Calculations on Ba2 F8 Ga1 (space group P-1) with r2SCAN yield an average QTAIM atomic volume of Ba of 22.9 Å3, an average QTAIM atomic volume of Ga of 6.4 Å3 and an average QTAIM atomic volume of F of 13.6 Å3.